Relaxed structures from a DFT study of Ga on Si's site near the interface of SiO2 on the polar faces of GaN

They can include metastable forms and reference structures, such as a clean host or a free molecule. Learned potentials proposed many of the starting structures, and made any amorphous part.

A periodic cell (Ga80H6N75O73Si32, net moment 1 μB), relaxed in HSE06:
266
Lattice="11.4786 0 0 -0.4415 11.4701 0 0.483 -0.349 25.1699" pbc="T T T"
N 8.461 7.214 0.509
N 2.299 8.857 0.457
N 4.592 11.124 0.622
N 9.381 4.192 0.711
N 3.223 5.741 0.729
N 0.119 6.486 0.737
N 5.411 8.021 0.701
N 6.247 4.89 0.756
N 10.709 9.573 0.842
N 1.891 0.471 0.867
N 10.311 1.198 0.921
N 7.196 1.933 0.912
N 1.011 3.476 0.864
N 7.719 10.362 0.861
N 4.111 2.728 0.979
Ga 4.072 9.357 1.228
Ga 8.014 5.443 1.268
Ga 1.881 7.069 1.278
Ga 10.255 7.744 1.262
Ga 7.2 8.554 1.329
Ga 1.028 10.1 1.332
Ga 6.756 0.122 1.398
Ga 3.719 0.891 1.368
Ga 8.975 2.441 1.446
Ga 2.765 4.002 1.446
Ga 11.123 4.745 1.374
Ga 4.998 6.211 1.379
Ga 0.562 1.712 1.511
Ga 5.879 3.195 1.534
Ga 9.454 10.898 1.503
N 4.093 9.321 3.228
N 3.68 0.893 3.345
N 11.148 4.725 3.329
N 8.06 5.499 3.26
N 4.988 6.259 3.32
N 1.901 7.049 3.259
N 10.252 7.778 3.251
N 7.191 8.538 3.283
N 1.024 10.073 3.291
N 6.752 0.124 3.357
N 0.584 1.68 3.43
N 8.952 2.441 3.398
N 5.869 3.194 3.446
N 2.769 3.98 3.379
N 9.419 10.849 3.426
Ga 0.123 6.524 3.906
Ga 8.507 7.263 3.938
Ga 5.415 8.052 3.926
Ga 2.351 8.818 3.936
Ga 10.744 9.543 3.949
Ga 1.913 0.379 3.973
Ga 10.289 1.174 4.03
Ga 7.191 1.903 4.016
Ga 4.086 2.682 4.01
Ga 1.002 3.476 4.004
Ga 9.376 4.243 3.966
Ga 6.317 5 3.982
Ga 3.218 5.773 3.954
Ga 7.636 10.317 3.973
Ga 4.545 11.08 3.967
N 1.901 0.376 5.926
N 1.003 3.457 5.934
N 9.377 4.239 5.916
N 6.308 4.996 5.929
N 3.235 5.758 5.899
N 0.135 6.515 5.878
N 8.509 7.27 5.9
N 5.429 8.046 5.899
N 2.357 8.823 5.898
N 10.754 9.553 5.901
N 7.638 10.319 5.929
N 4.549 11.084 5.931
N 10.291 1.16 5.976
N 7.178 1.911 5.951
N 4.083 2.687 5.961
Ga 8.943 2.447 6.54
Ga 11.153 4.726 6.531
Ga 1.913 7.034 6.506
Ga 10.278 7.783 6.526
Ga 9.419 10.814 6.539
Ga 6.758 0.124 6.568
Ga 3.657 0.886 6.561
Ga 0.602 1.667 6.568
Ga 5.863 3.211 6.561
Ga 2.757 3.989 6.558
Ga 8.058 5.5 6.587
Ga 4.99 6.267 6.571
Ga 7.192 8.541 6.566
Ga 4.117 9.306 6.578
Ga 1.023 10.074 6.576
N 1.941 7.036 8.434
N 6.767 0.127 8.525
N 3.652 0.885 8.514
N 0.62 1.655 8.525
N 8.926 2.44 8.468
N 5.852 3.215 8.511
N 2.728 3.998 8.498
N 11.148 4.702 8.475
N 8.039 5.487 8.547
N 5.001 6.263 8.534
N 10.276 7.782 8.473
N 7.207 8.545 8.532
N 9.441 10.801 8.488
N 4.136 9.305 8.556
N 1.027 10.077 8.552
Ga 10.279 1.162 9.004
Ga 0.171 6.509 8.994
Ga 7.17 1.932 9.136
Ga 4.056 2.713 9.065
Ga 9.381 4.206 9.128
Ga 4.554 11.119 9.135
Ga 1.918 0.378 9.232
Ga 0.986 3.449 9.183
Ga 6.271 4.974 9.239
Ga 3.227 5.761 9.172
Ga 8.529 7.261 9.167
Ga 5.47 8.016 9.203
Ga 2.345 8.782 9.152
Ga 10.753 9.527 9.186
Ga 7.68 10.334 9.15
N 10.248 1.175 10.88
N 3.992 2.737 10.946
N 0.237 6.512 10.858
N 7.131 1.929 11.093
N 9.367 4.184 11.071
N 3.246 5.753 11.091
N 8.536 7.233 11.127
N 2.389 8.788 11.106
N 7.745 10.365 11.103
N 4.547 11.137 11.128
N 0.908 3.42 11.205
N 5.504 8.045 11.228
N 10.784 9.472 11.206
N 1.942 0.382 11.292
N 6.224 4.945 11.255
Ga 4.141 9.328 11.5
Ga 11.115 4.837 11.596
Ga 9.557 10.897 11.639
Ga 6.795 0.135 11.708
Ga 0.454 1.562 11.691
Ga 8.933 2.393 11.657
Ga 5.724 3.109 11.721
Ga 10.36 7.587 11.657
Ga 3.755 1.033 11.758
Ga 2.729 3.989 11.779
Ga 8.031 5.433 11.759
Ga 1.908 6.978 11.783
Ga 7.316 8.581 11.806
Ga 1.077 10.007 11.915
Ga 4.92 6.261 11.966
O 10.628 6.059 13.036
O 11.007 0.341 13.153
O 4.922 2.045 13.193
H 2.748 3.925 13.307
H 1.702 6.839 13.29
O 8.926 1.909 13.411
O 6.291 11.105 13.461
O 8.196 5.318 13.551
O 7.718 8.853 13.578
O 1.208 9.562 13.654
O 4.76 6.465 13.781
Si 9.885 0.918 14.23
Si 9.618 5.586 14.229
Si 7.315 10.215 14.317
O 3.373 10.633 14.641
Si 4.984 2.477 14.795
O 6.011 3.761 14.802
O 8.617 11.074 14.752
O 10.168 4.239 14.906
O 3.052 8.067 14.947
Si 2.256 9.476 14.868
Si 3.878 6.697 15.119
O 3.504 2.914 15.298
O 2.811 5.471 15.3
O 9.637 6.808 15.287
O 10.608 1.684 15.443
O 6.124 10.01 15.475
O 5.554 1.33 15.727
O 0.982 3.499 15.684
Si 10.896 3.213 15.913
Si 2.496 4.015 15.919
Ga 4.55 11.117 15.937
O 7.321 5.921 15.991
Si 6.742 4.387 16.105
O 1.496 9.654 16.278
Si 8.498 6.973 16.405
O 4.733 6.808 16.536
O 7.891 3.383 16.62
O 8.176 8.569 16.579
O 10.481 9.902 16.865
O 5.608 4.477 17.262
O 10.313 3.356 17.432
O 2.62 4.11 17.504
Si 0.485 9.624 17.505
Si 8.998 9.677 17.466
O 4.103 10.633 17.585
O 8.029 10.965 17.624
Si 5.229 5.95 17.841
O 9.059 6.526 17.849
Si 8.769 3.229 17.979
O 0.533 8.19 18.283
O 0.876 10.814 18.546
O 8.483 1.835 18.722
O 6.558 6.449 18.674
Si 7.939 0.33 18.935
Si 2.719 4.852 18.915
O 4.038 5.801 18.916
Si 4.816 -0.235 19.037
O 8.324 4.383 19.035
Si 8.09 5.989 19.035
O 9.318 9.217 18.985
O 6.361 0.249 19.113
O 1.432 5.8 19.186
O 3.953 1.125 19.304
Si 0.971 7.305 19.575
O 2.862 3.634 19.948
Si 1.165 -0.151 20.083
O 4.016 10.042 20.106
O 1.626 1.379 20.335
Si 3.105 2.081 20.3
O 2.246 8.022 20.255
Si 9.382 10.125 20.334
O 8.123 11.127 20.278
O 8.566 6.618 20.434
O 10.658 11.097 20.485
O 11.189 7.163 20.61
Si 2.836 9.35 20.968
O 1.624 10.417 21.066
Si 9.729 7.379 21.267
O 9.407 8.96 21.441
O 3.951 2.2 21.673
O 5.354 0.057 22.36
O 3.215 8.907 22.491
Si 4.823 1.491 22.813
O 9.632 6.771 22.792
O 5.722 8.967 23.43
O 4.929 4.5 23.506
O 9.792 2.242 23.627
O 6.03 2.259 23.585
O 11.05 4.616 23.554
O 2.334 5.053 23.575
O 1.103 7.655 23.553
O 8.365 4.423 23.652
O 6.97 6.573 23.664
O 7.789 -0.243 23.831
O 1.12 1.188 23.761
O 4.274 6.923 23.828
O 8.315 8.643 23.845
Si 2.279 8.699 23.809
Ga 5.602 10.708 23.793
O 9.908 10.655 23.849
Ga 0.769 5.9 23.945
Si 8.525 7.057 23.936
O 1.649 10.205 23.9
O 3.693 1.045 23.96
Ga 6.603 4.015 23.972
Ga 10.854 0.896 24.114
Si 9.793 3.778 24.058
Si 3.782 5.393 24.102
Si 5.735 7.566 24.102
Si 2.315 0.283 24.278
Si 8.444 10.172 24.264
H 1.504 3.068 25.013
H 11.138 9.346 24.997
H 7.65 1.549 25.058
H 4.676 2.394 25.135

A periodic cell (Ga80H6N75O73Si32, net moment 1 μB), relaxed in HSE06:
266
Lattice="11.4786 0 0 -0.4415 11.4701 0 0.483 -0.349 25.1699" pbc="T T T"
N 8.456 7.216 0.51
N 2.291 8.86 0.459
N 4.587 11.125 0.612
N 9.376 4.195 0.706
N 3.219 5.745 0.723
N 0.114 6.488 0.731
N 5.408 8.027 0.695
N 6.243 4.895 0.753
N 10.703 9.575 0.838
N 1.883 0.472 0.868
N 10.307 1.201 0.914
N 7.19 1.937 0.905
N 1.005 3.479 0.858
N 7.715 10.365 0.855
N 4.104 2.733 0.975
Ga 4.068 9.361 1.223
Ga 8.009 5.446 1.265
Ga 1.875 7.07 1.275
Ga 10.25 7.746 1.258
Ga 7.195 8.558 1.325
Ga 1.019 10.102 1.333
Ga 6.751 0.125 1.388
Ga 3.714 0.894 1.358
Ga 8.969 2.443 1.438
Ga 2.758 4.007 1.44
Ga 11.117 4.748 1.369
Ga 4.992 6.217 1.373
Ga 0.556 1.716 1.506
Ga 5.873 3.198 1.528
Ga 9.449 10.902 1.497
N 10.247 7.783 3.246
N 4.086 9.326 3.221
N 6.746 0.129 3.347
N 3.674 0.899 3.337
N 11.142 4.731 3.323
N 8.055 5.504 3.254
N 4.981 6.266 3.313
N 1.894 7.054 3.254
N 7.185 8.543 3.277
N 1.017 10.078 3.289
N 0.578 1.686 3.424
N 8.946 2.446 3.389
N 5.863 3.2 3.439
N 2.762 3.987 3.372
N 9.413 10.854 3.419
Ga 3.212 5.779 3.947
Ga 0.116 6.529 3.902
Ga 8.502 7.268 3.932
Ga 5.409 8.058 3.918
Ga 2.345 8.823 3.931
Ga 10.737 9.548 3.945
Ga 1.907 0.385 3.965
Ga 10.283 1.179 4.022
Ga 7.186 1.909 4.005
Ga 4.079 2.688 4
Ga 0.995 3.482 3.997
Ga 9.37 4.248 3.96
Ga 6.311 5.006 3.974
Ga 7.631 10.322 3.965
Ga 4.539 11.087 3.958
N 1.893 0.383 5.917
N 7.172 1.919 5.939
N 4.075 2.697 5.95
N 0.995 3.466 5.926
N 9.37 4.247 5.908
N 6.302 5.005 5.92
N 3.227 5.767 5.892
N 0.127 6.524 5.873
N 8.504 7.278 5.893
N 5.422 8.053 5.89
N 2.349 8.831 5.891
N 10.747 9.559 5.895
N 7.633 10.325 5.918
N 4.542 11.091 5.92
N 10.284 1.167 5.966
Ga 3.65 0.896 6.548
Ga 8.936 2.455 6.53
Ga 5.857 3.22 6.548
Ga 2.748 3.998 6.548
Ga 11.146 4.734 6.524
Ga 1.905 7.041 6.499
Ga 10.27 7.791 6.523
Ga 9.413 10.821 6.53
Ga 6.753 0.132 6.554
Ga 0.593 1.675 6.558
Ga 8.051 5.508 6.579
Ga 4.983 6.274 6.562
Ga 7.187 8.548 6.555
Ga 4.11 9.313 6.567
Ga 1.015 10.082 6.568
N 1.931 7.047 8.428
N 6.764 0.137 8.507
N 3.644 0.9 8.499
N 0.609 1.666 8.514
N 8.921 2.45 8.456
N 5.847 3.226 8.495
N 2.718 4.01 8.487
N 11.141 4.712 8.467
N 8.032 5.5 8.539
N 4.992 6.269 8.524
N 10.268 7.793 8.473
N 7.2 8.552 8.517
N 4.128 9.314 8.544
N 1.018 10.088 8.546
N 9.437 10.808 8.476
Ga 10.269 1.169 8.997
Ga 4.051 2.728 9.046
Ga 0.161 6.517 8.987
Ga 7.165 1.942 9.122
Ga 9.373 4.216 9.117
Ga 2.336 8.795 9.138
Ga 7.675 10.341 9.139
Ga 4.551 11.133 9.111
Ga 1.908 0.393 9.214
Ga 0.977 3.456 9.175
Ga 6.266 4.982 9.229
Ga 3.218 5.771 9.162
Ga 8.517 7.273 9.166
Ga 5.465 8.023 9.187
Ga 10.745 9.539 9.184
N 10.236 1.18 10.87
N 3.989 2.763 10.928
N 0.229 6.519 10.853
N 7.125 1.946 11.072
N 9.359 4.198 11.055
N 3.233 5.767 11.085
N 8.522 7.249 11.13
N 2.382 8.807 11.098
N 7.745 10.369 11.076
N 4.541 11.156 11.091
N 0.899 3.425 11.195
N 6.219 4.955 11.245
N 5.493 8.051 11.204
N 10.785 9.48 11.22
N 1.934 0.401 11.277
Ga 4.147 9.347 11.455
Ga 8.925 2.407 11.643
Ga 11.106 4.839 11.587
Ga 10.346 7.589 11.646
Ga 9.536 10.903 11.646
Ga 6.807 0.149 11.701
Ga 3.755 1.053 11.705
Ga 0.433 1.569 11.691
Ga 5.723 3.117 11.712
Ga 2.718 3.998 11.769
Ga 8.025 5.445 11.754
Ga 1.898 6.994 11.762
Ga 7.298 8.607 11.82
Ga 4.917 6.272 11.94
Ga 1.078 10.031 11.886
O 10.634 6.042 13.037
O 10.988 0.347 13.146
O 4.894 2.059 13.183
H 2.729 3.947 13.298
H 1.684 6.913 13.277
O 8.942 1.965 13.401
O 6.217 11.172 13.415
O 8.196 5.316 13.545
O 7.59 8.886 13.586
O 1.326 9.725 13.672
O 4.757 6.446 13.765
Si 9.841 0.915 14.218
Si 9.619 5.565 14.227
Si 7.153 10.251 14.35
O 3.572 10.421 14.744
O 8.542 11.091 14.686
Si 4.97 2.46 14.791
O 6.017 3.731 14.824
O 10.153 4.218 14.917
Si 2.239 9.4 14.927
O 3.073 8.037 14.966
Si 3.918 6.64 15.122
O 3.489 2.912 15.287
O 2.804 5.465 15.3
O 9.662 6.779 15.294
O 10.588 1.661 15.439
O 6.239 9.966 15.646
O 5.5 1.309 15.73
O 0.97 3.486 15.696
Si 10.88 3.184 15.917
Si 2.483 4.002 15.922
O 7.372 5.852 16.022
Si 6.763 4.33 16.132
Ga 4.881 11.042 16.093
O 1.516 9.652 16.315
Si 8.549 6.912 16.444
O 4.766 6.764 16.528
O 7.886 3.303 16.658
O 8.246 8.485 16.668
O 10.506 9.883 16.864
O 5.624 4.44 17.285
O 10.314 3.323 17.444
O 2.628 4.112 17.503
Si 0.484 9.621 17.545
Si 9.029 9.639 17.49
O 4.059 10.666 17.624
O 8.088 10.94 17.666
Si 5.266 5.92 17.849
O 9.122 6.42 17.872
Si 8.78 3.18 18.011
O 0.565 8.182 18.302
O 0.871 10.818 18.571
O 6.597 6.417 18.677
O 8.518 1.794 18.775
Si 2.743 4.85 18.916
O 4.062 5.798 18.913
Si 7.973 0.288 18.967
O 9.402 9.209 19.011
Si 4.83 -0.243 19.08
O 6.388 0.212 19.104
O 8.323 4.327 19.073
Si 8.123 5.937 19.054
O 1.46 5.797 19.196
O 3.993 1.124 19.375
Si 0.992 7.293 19.598
O 2.889 3.635 19.95
Si 1.173 -0.142 20.111
O 4.042 10.023 20.138
O 1.636 1.389 20.347
Si 3.116 2.089 20.333
O 2.258 8.018 20.286
O 8.131 11.077 20.317
O 8.59 6.591 20.446
Si 9.415 10.107 20.365
O 10.673 11.104 20.533
O 11.21 7.138 20.627
Si 2.85 9.348 20.994
O 1.648 10.426 21.078
Si 9.749 7.355 21.28
O 9.439 8.936 21.463
O 3.932 2.228 21.72
O 5.362 0.074 22.351
O 3.22 8.918 22.519
Si 4.822 1.496 22.83
O 9.641 6.756 22.808
O 5.729 8.967 23.415
O 4.928 4.505 23.5
O 11.054 4.605 23.55
O 1.098 7.654 23.549
O 9.786 2.24 23.623
O 6.026 2.261 23.607
O 8.363 4.421 23.645
O 2.332 5.057 23.568
O 6.971 6.573 23.662
O 7.787 -0.243 23.825
O 1.121 1.191 23.756
O 4.275 6.926 23.825
O 8.318 8.642 23.842
Si 2.267 8.701 23.822
Ga 5.6 10.707 23.782
O 9.906 10.658 23.844
Ga 0.765 5.898 23.941
Si 8.526 7.056 23.939
O 1.623 10.201 23.906
O 3.698 1.019 23.971
Ga 6.601 4.022 23.972
Ga 10.852 0.898 24.108
Si 9.79 3.776 24.052
Si 3.78 5.397 24.096
Si 5.736 7.57 24.095
Si 2.307 0.278 24.281
Si 8.442 10.173 24.258
H 1.497 3.071 25.006
H 11.134 9.348 24.994
H 7.64 1.556 25.051
H 4.675 2.402 25.132

A periodic cell (Ga80H6N75O73Si32, charge +1), relaxed in HSE06:
266
Lattice="11.4786 0 0 -0.4415 11.4701 0 0.483 -0.349 25.1699" pbc="T T T"
N 2.311 8.869 0.443
N 8.476 7.226 0.499
N 4.605 11.139 0.609
N 9.395 4.208 0.706
N 6.259 4.906 0.746
N 3.234 5.757 0.724
N 0.132 6.501 0.733
N 5.425 8.035 0.69
N 10.724 9.589 0.831
N 1.905 0.487 0.854
N 10.324 1.213 0.909
N 7.208 1.95 0.899
N 1.023 3.494 0.857
N 7.733 10.375 0.85
N 4.122 2.747 0.969
Ga 10.268 7.76 1.249
Ga 4.084 9.372 1.209
Ga 3.733 0.909 1.349
Ga 8.025 5.458 1.254
Ga 1.893 7.086 1.267
Ga 7.214 8.568 1.311
Ga 1.043 10.115 1.313
Ga 6.77 0.137 1.378
Ga 8.988 2.456 1.431
Ga 2.776 4.02 1.438
Ga 11.134 4.762 1.366
Ga 5.009 6.226 1.366
Ga 0.575 1.728 1.493
Ga 5.891 3.211 1.518
Ga 9.467 10.914 1.488
N 10.265 7.798 3.246
N 4.103 9.34 3.218
N 6.765 0.145 3.341
N 3.691 0.916 3.332
N 11.159 4.748 3.327
N 8.071 5.519 3.252
N 4.997 6.279 3.313
N 1.911 7.07 3.256
N 7.204 8.557 3.27
N 1.036 10.094 3.28
N 0.595 1.703 3.417
N 8.964 2.463 3.387
N 5.88 3.215 3.435
N 2.779 4.003 3.376
N 9.431 10.87 3.415
Ga 3.228 5.796 3.944
Ga 0.134 6.546 3.896
Ga 8.518 7.283 3.922
Ga 5.428 8.073 3.903
Ga 2.361 8.839 3.922
Ga 10.755 9.564 3.931
Ga 4.557 11.104 3.942
Ga 1.924 0.402 3.95
Ga 10.3 1.195 4.01
Ga 7.203 1.925 3.996
Ga 4.098 2.703 3.992
Ga 1.011 3.497 3.989
Ga 9.386 4.264 3.953
Ga 6.329 5.02 3.966
Ga 7.648 10.337 3.952
N 1.909 0.404 5.911
N 7.189 1.94 5.937
N 1.01 3.483 5.928
N 9.387 4.265 5.911
N 6.318 5.022 5.92
N 3.241 5.788 5.905
N 0.146 6.542 5.885
N 8.519 7.294 5.893
N 5.442 8.07 5.884
N 2.365 8.848 5.898
N 10.762 9.577 5.891
N 7.648 10.342 5.913
N 4.559 11.114 5.911
N 10.301 1.187 5.963
N 4.093 2.714 5.95
Ga 6.771 0.151 6.542
Ga 3.665 0.912 6.537
Ga 8.953 2.472 6.522
Ga 5.875 3.237 6.542
Ga 2.765 4.01 6.535
Ga 11.161 4.749 6.517
Ga 5.006 6.294 6.549
Ga 1.921 7.062 6.502
Ga 10.283 7.811 6.51
Ga 7.203 8.567 6.546
Ga 4.136 9.336 6.541
Ga 1.027 10.107 6.548
Ga 9.427 10.842 6.516
Ga 0.609 1.691 6.55
Ga 8.067 5.525 6.573
N 6.782 0.159 8.5
N 3.655 0.916 8.495
N 0.625 1.687 8.518
N 8.937 2.469 8.456
N 5.861 3.248 8.501
N 2.732 4.022 8.488
N 11.157 4.734 8.478
N 8.046 5.516 8.545
N 5.013 6.293 8.531
N 1.946 7.073 8.471
N 10.278 7.813 8.473
N 7.213 8.57 8.518
N 4.158 9.343 8.523
N 1.029 10.118 8.54
N 9.452 10.83 8.468
Ga 10.284 1.188 8.992
Ga 4.069 2.737 9.042
Ga 0.149 6.536 8.967
Ga 7.181 1.959 9.116
Ga 9.384 4.23 9.115
Ga 3.256 5.764 9.115
Ga 2.379 8.868 9.08
Ga 7.69 10.363 9.127
Ga 4.571 11.159 9.104
Ga 1.924 0.419 9.216
Ga 0.989 3.472 9.173
Ga 6.285 5 9.229
Ga 8.526 7.291 9.162
Ga 5.477 8.056 9.186
Ga 10.752 9.564 9.169
N 10.252 1.2 10.87
N 3.993 2.781 10.925
N 0.222 6.549 10.88
N 7.137 1.968 11.071
N 9.375 4.218 11.059
N 3.245 5.781 11.104
N 8.538 7.257 11.13
N 2.426 8.871 11.09
N 7.761 10.385 11.065
N 4.554 11.19 11.073
N 0.912 3.444 11.206
N 5.498 8.081 11.213
N 10.789 9.497 11.2
N 1.948 0.409 11.309
N 6.214 4.986 11.276
Ga 1.942 7.077 11.346
Ga 4.199 9.412 11.543
Ga 8.936 2.42 11.644
Ga 11.112 4.838 11.617
Ga 9.539 10.922 11.641
Ga 6.824 0.168 11.702
Ga 3.777 1.067 11.734
Ga 0.44 1.577 11.7
Ga 5.729 3.129 11.711
Ga 10.334 7.637 11.673
Ga 2.725 3.983 11.777
Ga 8.039 5.459 11.759
Ga 7.317 8.629 11.815
Ga 4.934 6.328 11.943
Ga 1.056 10.049 11.898
O 10.991 0.335 13.149
O 10.701 6.043 13.076
O 4.9 2.038 13.157
H 2.78 3.981 13.305
O 8.927 1.938 13.389
O 6.172 11.038 13.361
O 8.243 5.292 13.54
O 7.621 8.822 13.581
O 1.221 9.347 13.587
O 4.521 6.678 13.744
Si 9.812 0.878 14.213
Si 9.656 5.536 14.244
Si 7.127 10.177 14.35
O 3.487 10.296 14.573
O 8.509 11.052 14.635
Si 4.972 2.371 14.786
O 5.963 3.698 14.832
O 10.197 4.181 14.911
Si 2.166 9.484 14.867
Si 3.853 6.529 15.179
O 3.474 2.78 15.282
O 2.799 5.312 15.282
O 9.662 6.732 15.324
O 2.66 7.816 15.305
O 10.535 1.608 15.454
O 6.222 9.897 15.628
O 5.522 1.188 15.653
O 0.961 3.366 15.734
Si 10.855 3.12 15.937
Si 2.477 3.849 15.947
Ga 4.74 10.89 15.887
O 7.326 5.823 16
H 2.07 7.572 16.036
Si 6.738 4.294 16.132
O 1.406 9.768 16.233
Si 8.515 6.867 16.445
O 4.705 6.697 16.547
O 7.874 3.281 16.641
O 8.206 8.432 16.666
O 10.432 9.873 16.818
O 5.602 4.394 17.291
O 10.283 3.28 17.455
O 2.651 4.039 17.511
Si 8.968 9.614 17.47
Si 0.411 9.657 17.499
O 3.974 10.639 17.503
O 8.023 10.904 17.632
Si 5.24 5.855 17.887
O 9.083 6.362 17.868
Si 8.742 3.136 18.014
O 0.591 8.171 18.174
O 0.778 10.816 18.561
O 6.566 6.372 18.687
O 8.455 1.748 18.753
Si 7.882 0.247 18.922
Si 2.694 4.805 18.919
O 4.027 5.74 18.933
Si 4.736 -0.248 18.951
O 6.297 0.189 19.031
O 9.385 9.2 18.984
O 8.284 4.279 19.078
O 1.415 5.787 19.093
Si 8.097 5.89 19.064
O 3.907 1.132 19.255
Si 0.963 7.29 19.514
O 2.78 3.607 19.97
Si 1.096 -0.172 20.117
O 3.931 10.056 20.052
O 2.24 7.983 20.203
Si 3.082 2.053 20.3
Si 9.347 10.102 20.339
O 8.032 11.027 20.274
O 1.614 1.334 20.385
O 8.57 6.559 20.442
O 11.175 7.164 20.535
O 10.583 11.125 20.52
Si 2.794 9.324 20.932
O 1.53 10.328 21.052
Si 9.73 7.355 21.248
O 9.391 8.928 21.434
O 3.972 2.195 21.64
O 5.356 0.059 22.349
O 3.205 8.883 22.445
Si 4.84 1.5 22.794
O 9.654 6.768 22.782
O 5.724 8.977 23.417
O 4.936 4.503 23.505
O 11.069 4.621 23.549
O 1.1 7.673 23.549
O 6.051 2.269 23.558
O 9.798 2.253 23.625
O 8.38 4.441 23.649
O 2.343 5.07 23.568
O 1.131 1.197 23.75
O 6.984 6.582 23.651
O 7.804 -0.236 23.819
O 4.287 6.932 23.819
O 8.329 8.647 23.839
Si 2.29 8.707 23.785
Ga 5.617 10.718 23.776
O 9.924 10.662 23.839
O 3.706 1.077 23.947
Ga 0.778 5.914 23.939
Si 8.542 7.06 23.922
O 1.691 10.223 23.88
Ga 6.616 4.025 23.956
Ga 10.864 0.906 24.098
Si 9.807 3.79 24.05
Si 3.792 5.405 24.094
Si 5.749 7.576 24.088
Si 2.335 0.302 24.264
Si 8.459 10.179 24.251
H 7.663 1.568 25.044
H 1.516 3.092 25.006
H 11.15 9.359 24.986
H 4.678 2.417 25.124
